DFT results

Calculations on Fr2MgZnI6 [P-3m1] with DFT (r2SCAN) yield an effective mass of electrons of 0.71 mₑ.
Calculations on Pb2CaS3 [P-3m1] with DFT (r2SCAN) yield an effective mass of electrons of 0.26 mₑ.
With SCAN+rVV10, we obtain for CsLiOsO4 [I-4] (remark: doubtful) an effective mass of electrons of 9.30 mₑ.
With DFT (PBEsol), we obtain for RbTlHgS2 [P2/c] an effective mass of electrons of 0.40 mₑ.
Calculations on AgPbTeF [P4/nmm] with MVS yield an effective mass of electrons of 0.29 mₑ.
With DFT (PBEsol), we obtain for Cu2Sc2S3Te [C2] an effective mass of electrons of 0.56 mₑ.
With r2SCAN+D3(BJ), we obtain for Th3Te3H3IBr2 [Cm] (remark: doubtful: two programs disagree under rVV10) an effective mass of electrons of 1.40 mₑ.
With LDA (VWN), we obtain for LiBeP [P4/nmm] (+1.5% [001] uniaxial strain) an effective mass of electrons of 0.32 mₑ.
With DFT (r2SCAN), we obtain for Pb2AlTaO6 [Fm-3m] an effective mass of electrons of 0.28 mₑ.
With optB88-vdW, we obtain for BeCdZn2S4 [R3m] an effective mass of electrons of 0.20 mₑ.
With HISS+SOC, we obtain for InGa2AlSb4 [R3m] an effective mass of electrons of 0.06 mₑ.
With r2SCAN+D3(BJ), we obtain for Sc4O4I3Br [Cm] an effective mass of electrons of 1.75 mₑ.
Calculations on MgZn4Se3Te2 [R3m] with DFT (r2SCAN) yield an effective mass of electrons of 0.15 mₑ.
Calculations on KTlO2 [P-3m1] with MGGAC yield an effective mass of electrons of 0.34 mₑ.
With DFT (r2SCAN), we obtain for ScGa5N6 [P-4m2] an effective mass of electrons of 0.21 mₑ.
Calculations on LiIrSe2 [R-3m] with DFT (r2SCAN) (remark: doubtful) yield an effective mass of electrons of 0.59 mₑ.